Simulation summary

the Si0.59375Ge0.34375Sn0.0625–Si0.65625Ge0.34375 heterointerface, (001) orientation, at the in-plane lattice constant of Si0.8125Ge0.1875 was studied in HSE06 with spin–orbit coupling, where its barrier height for electrons going from Si0.59375Ge0.34375Sn0.0625 to Si0.65625Ge0.34375 equals 0.00948 eV, its barrier height for holes going from Si0.59375Ge0.34375Sn0.0625 to Si0.65625Ge0.34375 equals 0.205 eV, its calculated bandgap of Si0.59375Ge0.34375Sn0.0625 equals 0.753 eV and its calculated bandgap of Si0.65625Ge0.34375 equals 0.967 eV.
the In0.4375Ga0.5625As–In0.625Al0.3125Ga0.0625As0.6875P0.3125 heterointerface, (001) orientation, at the in-plane lattice constant of In0.375Al0.625As was studied in HSE06 with spin–orbit coupling, where its barrier height for electrons going from In0.4375Ga0.5625As to In0.625Al0.3125Ga0.0625As0.6875P0.3125 equals 0.383 eV, its barrier height for holes going from In0.4375Ga0.5625As to In0.625Al0.3125Ga0.0625As0.6875P0.3125 equals 0.277 eV, its calculated bandgap of In0.4375Ga0.5625As equals 0.719 eV and its calculated bandgap of In0.625Al0.3125Ga0.0625As0.6875P0.3125 equals 1.38 eV.
AlAs/Al0.5625Ga0.4375As on AlAs0.8125P0.1875(001) was studied in HSE06 with spin–orbit coupling, where its barrier height for electrons going from AlAs to Al0.5625Ga0.4375As equals 0.242 eV, its barrier height for holes going from AlAs to Al0.5625Ga0.4375As equals -0.261 eV, its calculated bandgap of AlAs equals 1.94 eV and its calculated bandgap of Al0.5625Ga0.4375As equals 1.92 eV.
Within a dielectric-dependent hybrid with spin–orbit coupling, β-Al1.25In0.25Ga0.5O3/β-Al1.5In0.25Ga0.25O3 on β-Ga2O3(001) is found to have a barrier height for electrons going from β-Al1.25In0.25Ga0.5O3 to β-Al1.5In0.25Ga0.25O3 of 0.205 eV, a calculated bandgap of β-Al1.25In0.25Ga0.5O3 of 5.92 eV and a calculated bandgap of β-Al1.5In0.25Ga0.25O3 of 6.21 eV.
the Al0.3125Ga0.6875As0.9375Sb0.0625–In0.625Ga0.375As heterointerface, (001) orientation, at the in-plane lattice constant of In0.1875Ga0.8125As was studied in HSE06 with spin–orbit coupling, where its barrier height for electrons going from Al0.3125Ga0.6875As0.9375Sb0.0625 to In0.625Ga0.375As equals -0.649 eV, its barrier height for holes going from Al0.3125Ga0.6875As0.9375Sb0.0625 to In0.625Ga0.375As equals -0.202 eV, its calculated bandgap of Al0.3125Ga0.6875As0.9375Sb0.0625 equals 1.43 eV and its calculated bandgap of In0.625Ga0.375As equals 0.580 eV.
the Al0.75Ga0.25P0.25Sb0.75–GaSb heterointerface, (001) orientation, at the in-plane lattice constant of GaSb was studied in HSE06 with spin–orbit coupling, where its barrier height for electrons going from Al0.75Ga0.25P0.25Sb0.75 to GaSb equals -0.142 eV, its barrier height for holes going from Al0.75Ga0.25P0.25Sb0.75 to GaSb equals -0.390 eV, its calculated bandgap of Al0.75Ga0.25P0.25Sb0.75 equals 1.12 eV and its calculated bandgap of GaSb equals 0.589 eV.
Within HSE06 with spin–orbit coupling, the GaSb–AlSb heterointerface, (110) orientation, at the in-plane lattice constant of In0.6875Ga0.3125As is found to have a barrier height for electrons going from GaSb to AlSb of -0.0782 eV, a barrier height for holes going from GaSb to AlSb of 0.400 eV, a calculated bandgap of GaSb of 0.531 eV and a calculated bandgap of AlSb of 0.853 eV. As measured, the interface of GaSb with AlSb has a conduction band offset of 0.5 eV (in size, superlattice, photoemission) and a valence band offset of 0.4 eV (in size, superlattice, photoemission).
the Al0.9375Ga0.0625As0.1875Sb0.8125–GaAs0.0625Sb0.9375 heterointerface, (001) orientation, at the in-plane lattice constant of GaSb was studied in HSE06 with spin–orbit coupling, where its barrier height for electrons going from Al0.9375Ga0.0625As0.1875Sb0.8125 to GaAs0.0625Sb0.9375 equals -0.426 eV, its barrier height for holes going from Al0.9375Ga0.0625As0.1875Sb0.8125 to GaAs0.0625Sb0.9375 equals -0.498 eV, its calculated bandgap of Al0.9375Ga0.0625As0.1875Sb0.8125 equals 1.42 eV and its calculated bandgap of GaAs0.0625Sb0.9375 equals 0.500 eV.